Simulation summary

At the HSEsol level, Tl substituting for In in Sr2Pt4Zn3In (P-4m2) (1 in 4) shows a density of states within about 0.4 eV of the Fermi level of 0.292 states/eV per atom.

At the DFT (PBEsol) level, Si substituting for Al in MgLa2Al (P4/mmm) (1 in 8) shows a density of states within about 0.4 eV of the Fermi level of 0.854 states/eV per atom.

At the DFT (LDA) level, Zn substituting for Ni (14-fold site) in Ni3B (Cmcm) (1 in 18) shows a density of states within about 0.4 eV of the Fermi level of 0.765 states/eV per atom.

According to rVV10, a substitutional Cr impurity at the W site (site 1 of 2) in NbW2MoS8 (P1) (on 1 of 6 sublattice sites) has a density of states within about 0.4 eV of the Fermi level of 0.334 states/eV per atom.

At the DFT (PBEsol) level, HfCo4Ag (F-43m) shows a density of states within about 0.4 eV of the Fermi level of 1.224 states/eV per atom, a spin polarisation near the Fermi level of -58.84 % and a largest spin moment on one atom of 1.265 μB.

According to hybrid DFT (HSE06), La2YGaN (P4/mmm) has a density of states within about 0.4 eV of the Fermi level of 0.372 states/eV per atom.

According to DFT (r2SCAN), a neutral missing Si atom in TaMn2Si (Fm-3m) (32-site supercell) has a density of states within about 0.4 eV of the Fermi level of 0.450 states/eV per atom, a spin polarisation near the Fermi level of -82.94 %, a net spin moment of the cell of 12 μB and a largest spin moment on one atom of 1.829 μB.

According to HSE03+SOC, a substitutional Si impurity at the Ni site in D011 NiAl3 (on 1 of 8 sublattice sites) has a density of states within about 0.4 eV of the Fermi level of 0.224 states/eV per atom.

According to hybrid DFT (HSE06), Nb13Rh3 (Amm2) has a density of states within about 0.4 eV of the Fermi level of 0.631 states/eV per atom.

According to GFN1-xTB (tight binding), a substitutional Ga impurity at the C site (next to 3 C) in GeSiC3 (Imm2) (on 1 of 30 sublattice sites) has a density of states within about 0.4 eV of the Fermi level of 0.090 states/eV per atom.

According to hybrid DFT (HSE06), a substitutional N impurity at the Se site (6-fold site) in Ti3Se4 (P63/m) (on 1 of 16 sublattice sites) (remark: doubtful: the average over energy may be far from the value at the Fermi level itself, and can even change the other way) has a density of states within about 0.4 eV of the Fermi level of 0.375 states/eV per atom.

At the r²SCAN+D3(BJ)-ATM level, a neutral missing Nb atom (13-fold site) in Nb2Te (P4/nmm) (24-site supercell) shows a density of states within about 0.4 eV of the Fermi level of 0.585 states/eV per atom.